Simulation summary

layered hexagonal BeO doped with 25 cat% Zn, held flat (zero stress, one Be₃₆Zn₁₂O₄₈ special quasirandom structure (SQS)) was studied in HSE06 on r2SCAN+rVV10 geometries (remark: not checked against measurements), where its ΔE relative to wurtzite equals 237.7 meV per formula unit.

An ordered monolayer of the carboxylic acid C7HF5O2 (R-COOH → RCOO* + ½ H2, R = pentafluorophenyl) on clean TiN(100) surface (packing density 2.8 molecules/nm², 1 per supercell) was studied in rev-vdW-DF2 (remark: this kind of calculation missed its lab check), where its height of the monolayer's topmost atom above that of the uncoated surface, excluding hydrogen atoms equals 6.4 angstrom.

Within GGA-PBEsol, the band of the torsion of OH bonded to Si (one mode per cell) at the reacting site before the step O-H* + Si(nPr)(OMe)3 → O-Si(OMe)3* + C3H8 on amorphous SiO₂ surface with 4.1 OH groups per nm² (1.5 nm² surface cell) (remark: such values missed their lab check in r2SCAN+rVV10; one small patch, and a learned potential made the glass; less sure, as it couples to atoms that were held) is found to have an ω_harm of 566 cm-1.

gaseous SiMe2(vinyl) (name: dimethyl(vinyl)silicon) was studied in binary-encounter-Bethe (BEB) theory on G0W0 levels//ωB97X-D3(BJ) (remark: not checked against measurements), where its electron energy at the peak of the ionisation cross section equals 66 eV.

Within r2SCAN+rVV10 on rev-vdW-DF2 geometries, an ordered monolayer of the carboxylic acid C7H5F9O2 (R-COOH → RCOO* + H*, R = 1H,1H,2H,2H-perfluorohexyl, H* on a surface anion) on bare monoclinic HfO2(-111) (remark: not checked against measurements; a small difference, which magnifies errors) is found to have a ΔE per added molecule (2.29 → 3.44 molecules/nm², ΔE < 0 favorable) of -2.4 eV.

oxygen at an interstitial site near the junction of monoclinic-phase HfO₂(001) and amorphous SiO₂ (within amorphous SiO₂, 5.4 Å off interface 2, attached to 2 Si in charge state q = 0, to 2 Si in charge state q = -2) was studied in TASK (remark: one site in one model; a metastable level in HSE06; the defect moves or rebonds away from this site; not converged with the cell's size; the same calculation in HSE06 missed its lab check), where its (-1/-2) charge transition level above the VBM of monoclinic HfO₂ equals 1.12 eV.

Br on O's site in cubic SrTiO3 (Pm-3m) was studied in HSE06 hybrid DFT, where its closest bromine–titanium distance, charge state +1 equals 2.38 angstrom and its Br off-site displacement, q = +1 equals 0.35 angstrom.

Within harmonic transition-state theory on RPBE//rev-vdW-DF2, the reaction Ni(CH2CHCH2)(Cp)* → Ni(CH2CHCH)(Cp)* + H* on Al/Ni-terminated NiAl(110) precovered with 12.8 Al per nm² (0.94 nm² cell) (remark: the surface itself rearranges; may be too fast, as any rise to the separated fragments isn't counted) is found to have a log10 k_fwd (s⁻¹) at 200 °C of 3.4, a log10 k_fwd (s⁻¹) at 300 °C of 5.1, a log10 k_fwd (s⁻¹) at 400 °C of 6.2 and a log10 γ at 300 °C, γ = reaction probability per gas-surface collision of -7.4.

Nb₇B₄C₄ (Immm) (r2SCAN-relaxed structure, a < b < c) was studied in HSE06 hybrid DFT, where its ballistic conductance per unit area across the (111) plane equals 0.430 ×10¹⁵ S/m².

The band of the O-H stretch of weakly hydrogen-bonded OH bonded to Si (2 modes per cell) at the reacting site after the step O-H* + HfCl4 → O-HfCl3* + HCl on Si₀.₅Ge₀.₅(100), with OH on each dimer's Si and H on its Ge, on alternate sides of the row (1.2 nm² surface cell) was studied in GGA-PBEsol (remark: not checked against measurements; one random arrangement of the alloy; the product may have lower forms), where its IR intensity per cell with the field normal to the surface equals 84 km/mol.

Within rev-vdW-DF2 with HSE06 band edges, boron replacing antimony in ordered AlSb₀.₁₂₅As₀.₈₇₅ (F4̄3m) (ordered alloy, chemical potentials referenced to the elemental phases) (remark: not checked against measurements) is found to have a ΔH_f (E_F = E_VBM + E_g/2) of 1.68 eV and a favored charge state for the Fermi level at the gap center of -2 e.

gallium vacancy near the heterointerface of pseudomorphic Al₀.₂₅Ga₀.₇₅N grown on GaN(0001) (6.1 Å into the Al0.25Ga0.75N from interface 2, the N face, (000-1), of GaN against Al0.25Ga0.75N, at a site bonded to 4 N, Fermi level at the VBM of GaN, against α-Ga) was studied in HSE06 hybrid DFT (remark: one site in one model; a hybrid's energy for a metal is a doubtful reference; not checked against measurements), where its defect formation energy in charge state 0 equals 7.85 eV, its defect formation energy in charge state -1 equals 9.16 eV, its defect formation energy in charge state -2 equals 10.83 eV and its defect formation energy in charge state -3 equals 12.92 eV.

An O atom (bonded to 2 In and 1 Ga; 3.75 Å from the defect) at an O vacancy (charge 0; the missing O was bonded to 2 In and 2 Zn; nearest metals Zn at 1.6 Å, Zn at 1.8 Å, In at 1.8 Å, In at 2.5 Å and Zn at 3.7 Å) in non-crystalline In–Ga–Zn oxide with [In]:[Ga]:[Zn] = 3:1:1 was studied in HSE06 on r2SCAN geometries (remark: such values missed their lab check; a learned potential made the glass), where its C_Q (e²qQ/h) of ¹⁷O equals 5.01 MHz.

Within TASK on r2SCAN geometries, heavily beryllium-doped AlAs (F-43m, 1.4×10²¹ dopant atoms/cm³ on 6.25% of the aluminum sites) (without spin-orbit coupling, periodic arrangement of neutral dopant atoms, undoped bulk r2SCAN cell dimensions) (remark: not checked against measurements) is found to have an energy difference between the valence band edge and the Fermi level (E_v − E_F) of 0.226 eV and an E_C − E_F of 2.652 eV.

The reaction O-H* + Si2Cl6 → O-Si(SiCl3)Cl2* + HCl (first ligand exchange; SiCl3 = trichlorosilyl) on GaN(0001), with OH on three in four of the top Ga atoms and H₂O on the rest (1.05 nm² supercell) was studied in ωB97M-V//r2SCAN+rVV10 (remark: r2SCAN+rVV10 missed its lab check on barriers; a more strongly bound state lies off this path; other bonds change too; the polar slab has an unscreened field), where its activation energy with respect to the adsorbed reactant equals 0.57 eV.

Within LAK ΔSCF on r2SCAN geometries, an In atom (neighbours O at 2.06, 2.12, 2.19, 2.20 and 2.20 Å; nearest metal In at 3.24 Å) in amorphous In2O3 (defect-free, quenched sample 6) (remark: not checked against measurements; a learned potential made the glass) is found to have an In 3d core-level binding energy shift relative to the In average in the defect-free film of 0.20 eV.

Within r2SCAN+rVV10, CO adsorbed on diamond(111), with one H on each top C atom (coverage 1.14 per nm², intact) is found to have a net atoms-in-molecules (Bader) charge on the adsorbate of -0.01 e and an adsorption-induced vacuum level shift of -0.01 eV.

Within LAK on r2SCAN geometries, an O atom (bonded to 3 In; to 3 In and 1 Zn without the defect; 2.81 Å from the defect) at interstitial H (charge -1; as a hydroxyl; nearest metals Zn at 2.5 Å, Zn at 2.6 Å, Zn at 2.6 Å, In at 2.7 Å and In at 2.8 Å) in amorphous In-Zn mixed oxide with a molar In-to-Zn ratio of 2:1 (remark: such values missed their lab check; a learned potential made the glass; it may ionize in a larger cell; metals trap two of the electrons, and in HSE06 such forms are almost never as stable as charge +1) is found to have a C_Q (e²qQ/h) of ¹⁷O of 1.82 MHz.

Within r2SCAN meta-GGA, an O atom (bonded to 1 In and 2 Ga; to 1 In and 3 Ga without the defect; 3.30 Å from the defect) at interstitial H (charge -1; as a hydroxyl; nearest metals In at 2.7 Å, In at 2.9 Å, Ga at 3.1 Å, Ga at 3.2 Å and In at 3.2 Å) in non-crystalline In–Ga–Zn oxide with [In]:[Ga]:[Zn] = 1:2:1 (remark: such values missed their lab check; a learned potential made the glass; metals trap two of the electrons, and in HSE06 such forms are almost never as stable as charge +1; includes a lasting rearrangement of the glass) is found to have a C_Q (e²qQ/h) of ¹⁷O of 4.87 MHz and an electric field gradient asymmetry parameter of 0.64.

Within LAK on r2SCAN geometries, Ga-doped MgZnO₂ (Pmc2₁), 6.25% Ga_Zn, 1.3×10²¹ cm⁻³ (chemically ordered alloy, periodic neutral impurities, r2SCAN lattice of the undoped host, spin-orbit coupling neglected) (remark: not checked against measurements) is found to have a doped-to-undoped band velocity ratio at the Fermi surface, corrected for supercell band folding of 1, a spectral weight retained by the unfolded band at E_F of 98 %, a Ga contribution to the band at the Fermi level of 4.0 % and a replaced-atom character of the undoped band at the Fermi surface of 2.0 %.

Within HSE06//r2SCAN+rVV10, bixbyite-structure Y₂O₃(111) slab, originally clean, partially S-exchanged (9.3 O per nm² replaced) (1.94 nm² supercell) (remark: a rebuilt layer, which a real surface needn't reach) is found to have a highest occupied state of the slab's upper half relative to the vacuum level of -6.51 eV and a LUMO level of the upper half of the slab relative to vacuum of -3.00 eV.

Cleavage along the (0001) plane of TiB₂ (P6/mmm) (structure type: AlB₂, bulk layer spacing at the cut: 1.61 Å, terminations of the two faces: Ti/B) was studied in r2SCAN meta-GGA (remark: r2SCAN probably overstates the clean faces' magnetism), where its decohesion energy without relaxation at a separation of 1.05 Å beyond the equilibrium interplanar spacing equals 4.553 J/m^2, its decohesion energy without relaxation at a separation of 1.4 Å beyond the equilibrium interplanar spacing equals 6.043 J/m^2, its decohesion energy without relaxation at a separation of 1.9 Å beyond the equilibrium interplanar spacing equals 7.460 J/m^2, its decohesion energy without relaxation at a separation of 2.6 Å beyond the equilibrium interplanar spacing equals 8.207 J/m^2, its decohesion energy without relaxation at a separation of 3.6 Å beyond the equilibrium interplanar spacing equals 8.524 J/m^2 and its unrelaxed cleavage energy at full separation equals 8.747 J/m^2.

CHCCHCHCO(ads) → CHCHCCH(ads) + CO(ads) on Ir(100) was studied in harmonic transition-state theory on RPBE//rev-vdW-DF2, where its log10 k_fwd (s⁻¹) at 200 °C equals 9.9, its log10 k_fwd (s⁻¹) at 300 °C equals 10.5, its log10 k_fwd (s⁻¹) at 400 °C equals 10.9 and its base-10 logarithm of the per-site reverse rate constant in s⁻¹ at 300 °C and unit coverages equals 0.7.

The V_Al–N complex in V₂AlC (P6₃/mmc) was studied in RPBE on rescaled r2SCAN geometries (remark: not checked against measurements), where its common logarithm of the vacancy content per matrix atom that puts half of the N in N–vacancy complexes at 100 °C equals -5.0, its common logarithm of the vacancy content per matrix atom that puts half of the N in N–vacancy complexes at 400 °C equals -3.4 and its common logarithm of the vacancy content per matrix atom that puts half of the N in N–vacancy complexes at 800 °C equals -2.6.

Within r2SCAN ΔSCF on HSE06 geometries, a Hf atom (bonded to 5 O at 1.99 to 2.18 Å and 1 Zn at 3.06 Å; 2.0 Å from the defect's centre; at the interface) at an O vacancy (charge 0; 0.1 Å into the amorphous HfO2 from the interface) in a stack of amorphous HfO2 on amorphous In3GaZn2O8 (remark: atoms' shifts narrowly missed their lab check; one small model of the interface; the frozen core made Hf's shifts 21% too large in test molecules) is found to have a Hf 4f CLS vs. mean BE inside defect-free a-HfO₂ of -0.36 eV.

Within HSE06 hybrid DFT, a defect pair of nitrogen in an interstitial position and sulfur on a lattice site in Si (ground-state configuration in each charge state) is found to have a lowest eigenvalue of the elastic dipole tensor in charge state 0 (positive for lattice expansion) of -0.5 eV, an intermediate eigenvalue of the elastic dipole tensor in charge state 0 (positive for lattice expansion) of 2.3 eV and a largest principal value of the elastic dipole tensor in charge state 0 (positive for lattice expansion) of 15.6 eV.

β-Ga2O3 (C2/m) with Pb on 4.17% of the Ga sites (1.6×10²¹ cm⁻³) (periodic array of neutral dopants, site beside 6 O, at the undoped r2SCAN lattice, site symmetry m, no spin-orbit coupling) was studied in r2SCAN meta-GGA (remark: not checked against measurements; another form is close in energy, and other methods may prefer it; its carriers are neither clearly free nor bound), where its calculated centre of gravity of the majority-spin impurity band in the band gap above the top of the valence band equals 2.31 eV, its calculated bottom of the majority-spin impurity band in the band gap, measured from the valence band maximum equals 1.92 eV, its calculated top of the majority-spin in-gap impurity band relative to the VBM equals 2.41 eV, its electron occupancy of the in-gap impurity band in the majority-spin channel equals 98 %, its fraction of the majority-spin in-gap impurity band localized on Pb equals 37 % and its proportion of the impurity-induced majority-spin gap states on the lead atom's nearest neighbours equals 49 %.

Iridium replacing zirconium in ZrO₂ (P4₂/nmc) was studied in r2SCAN meta-GGA (remark: this charge state isn't settled), where its Q_Bader(Ir), q = +7 equals 2.48 e.

A surface N atom (bonded to 5 Ta, and to Mo of the adsorbate; 0.6 Å below the adsorbate-free surface's top heavy atom) beside intact adsorbed MoOCl4 on bare, distorted (100) surface of cubic TaN (surface coverage 0.65 nm⁻²) was studied in r2SCAN on r2SCAN+rVV10 geometries (remark: the thin slab distorts; the surface is metastable, as it has a lower form; partly dissociated, with a bond stretched by over 18%; at best metastable, as a reacted form is lower), where its initial-state Bader charge of N (no core hole) equals -1.76 e and its Q_Bader of N (final state, incl. core-hole charge) equals -1.46 e.

phosphorus interstitial in amorphous Ta₅₀C₂₅N₂₅ (largest-void insertion with ionic relaxation, mean of the per-site values) was studied in PBEsol on r2SCAN geometries (remark: the same calculation in r2SCAN missed its lab check; a learned potential made the glass; other atoms move most in some hops; some hops don't start from their lowest state; the glass settled further at some sites; single hops understate the barrier to diffusion), where its activation energy of the lowest-barrier elementary jump equals 1.72 eV and its solution energy at the saddle point of the lowest-barrier hop, relative to bulk P equals 1.81 eV.

Silicon in an interstitial position in rocksalt PbSe (Fm3̄m) was studied in DD-RSH-CAM (remark: a lower state may be missing; spin-orbit coupling matters here, and is left out; this method missed its lab check), where its (+2/+4) charge transition level above the VBM equals 0.36 eV and its (+2/+4) charge transition level below the CBM equals 0.18 eV.

Within rev-vdW-DF2, an ordered monolayer of the thiol C12H10S (R-SH → RS* + ½ H2, R = biphenyl-4-yl) on clean Ta(110) (packing density 3.72 molecules/nm², 2 per supercell) (remark: not checked against measurements) is found to have a bare-surface work function Φ_0 of 4.98 eV.